Calculated properties

We ran r2SCAN on CdSnGe2O7 (C2) (-2.4% biaxial strain in the (001) plane, other dimensions held) and found that its calculated direct gap Eg,dir is 3.092 eV.
When HfTi2VO8 (#47) (-3% axial strain in the [001] direction) is calculated with CHGNet 0.3.0 (machine-learned potential), the average volume per atom is 10.9 Å3/atom.
When InAl3O6 (R3) is calculated with HSE06@PBE, the calculated direct gap Eg,dir is 5.265 eV.
When In2GaAlN4 (#6) is calculated with GFN1-xTB (tight binding), the average volume per atom is 14.7 Å3/atom.
When SiGa (#216) is calculated with PET-OMAD-S (machine-learned potential), the formation energy per atom is 0.32 eV per atom.
When GeO2 (C2/m) is calculated with PBEsol, the calculated direct gap Eg,dir is 1.558 eV. When GeO2 (rutile, P42/mnm) is measured, the band gap is 4.68 eV.
When HfPtSe4 (C2/m) (-2.4% biaxial strain in the (100) plane) is calculated with r²SCAN+D3(BJ), the a is 13.60 Å, the b lattice parameter is 3.631 Å, the c is 6.048 Å, the density is 8.315 g/cm³, the mean distance to the closest neighbouring atom is 2.554 Å and the shortest bond length from Pt to its first coordination sphere is 2.529 Å.
When Tl3Al (#187) (at p = 2 GPa) is calculated with PBE, the a is 3.366 Å, the c is 10.80 Å, the density is 10.03 g/cm³, the mean distance to the closest neighbouring atom is 3.163 Å, the shortest bond length from Tl to its first coordination sphere is 3.095 Å and the longest Tl–X distance (X = first-shell neighbor) is 3.567 Å.